Calculated properties

[r2SCAN] Cs₂Li₂ThO₄ (C2/m): mean distance from the Cs site to its 6 nearest neighbours = 3.134 Å